Simulation summary

Calculations on Hf on Al's site in Al4Sb3As in P-43m (an ordered alloy, with the pure elements as reservoirs) with HSE06 (remark: a hybrid suits this metal reservoir poorly; not checked against measurements) yield a formation energy with the Fermi level at midgap of 1.21 eV, a thermodynamically stable charge state at E_F = E_VBM + E_g/2 of 1 e, an E_form at the VBM (q = +1) of 0.50 eV and an E_form at the VBM (q = 0) of 1.60 eV. With r²SCAN+rVV10, we obtain for scandium and tungsten co-doped tetragonal-phase ZrO2 (P42/nmc), at 6.25% and 3.12% of cation sites, respectively (unstressed, disorder represented by a single Zr29Sc2WO64 quasirandom cell) (remark: the cell is held, and may deform if free) a mean Z* of Sc of 4.07 e, a mean Z* of Zr of 5.45 e, a mean Z* of W of 6.24 e and a mean Z* of O of -2.70 e. Calculations on O vacancy close to the GaN(0001)/Al2SiO5 interface (0.8 Å into the amorphous Al2SiO5 from interface 1, the Ga face, (0001), of GaN against Al2SiO5, at a site bonded to 2 Al + 1 Ga, Fermi level at the VBM of GaN, against O2 molecules) with HISS (remark: one site in one model; not checked against measurements) yield a formation energy for a defect charge of +1 of 2.36 eV and a formation energy for a defect charge of 0 of 5.64 eV. With r2SCAN, we obtain for an O atom (bonded to 2 Ga and 1 Zn; 3.39 Å from the defect) at interstitial H (charge +1; as a hydroxyl; nearest metals Ga at 2.5 Å, Zn at 2.6 Å, In at 3.0 Å, Zn at 3.0 Å and Zn at 3.1 Å) in amorphous In-Ga-Zn-O (In:Ga:Zn = 1:3:6) (remark: not checked against measurements; a learned potential made the glass; without the cell's charged background, about 0.2 eV higher per unit of positive charge; with the core hole its sign may differ) an O 1s XPS binding energy shift (initial-state approximation) referenced to the mean of all O sites in the defect-free film of -0.03 eV and an O 1s binding energy shift in the initial-state approximation, relative to the same atom without the defect of 0.06 eV.